## In2O3 in the amorphous state, O atom (neighbours In at 2.10 Å (which has 6 O), In at 2.15 Å (6 O), In at 2.18 Å (5 O), In at 2.45 Å (6 O); 2.57 Å from the defect) at interstitial H (charge -1; as H on metal; nearest metals In at 1.9 Å, In at 2.0 Å, In at 2.8 Å, In at 3.3 Å and In at 3.6 Å)
r2SCAN results
remark: such values missed their lab check; a learned potential made the glass; usually not the lowest form at this charge
C_Q(¹⁷O): 3.23 MHz
EFG asymmetry parameter η: 0.70